Q: What does GGA-PBEsol give for trigonal Ge5SnS5Se in P3m1?
A: The lattice constant a is 3.821 Å, the lattice constant c is 19.25 Å, the density is 4.919 g/cm³, the mean distance to the nearest neighbour is 2.620 Å, the shortest distance from S to its first shell of neighbours is 2.580 Å and the longest distance from S to its first shell of neighbours is 2.809 Å.

Task: estimate the mBEEF result for MoPt2Al4 in R-3m (on the lattice of CrPt2Al4).
Answer: density of states within about 0.4 eV of the Fermi level 0.605 states/eV per atom